First-principles data

NaLiHfF6 in P312 by PET-MAD-S 1.6 (machine-learned potential) -> bulk modulus B0 55 GPa
trigonal SrV2PdS8 in P-3 by LDA+U -> bulk modulus B0 50 GPa
trigonal ScGa4AlN6 in P3m1 by PET-OMAD-S (machine-learned potential) -> bulk modulus B0 173 GPa
cubic Sn3P4 in P-43m by DFT-PBEsol -> bulk modulus B0 43 GPa
Ba6SnPb2Ge3 in C2 by DFT-PBEsol -> bulk modulus B0 31 GPa
cubic Ti3GaB in Pm-3m by DFT-HSE06 -> bulk modulus B0 145 GPa
monoclinic Ag2CdGeSe2Te2 in C2 by PET-MAD-S 1.6 (machine-learned potential) -> bulk modulus B0 44 GPa
tetragonal ScAlSn in I4/mmm by PET-OMat-S (machine-learned potential) -> bulk modulus B0 68 GPa